Computed values

Task: estimate the DFT (r2SCAN) result for a (101̄0)-oriented surface of wadeite-type K₂TiSi₃O₉.
Answer: VBM depth below vacuum 6.50 eV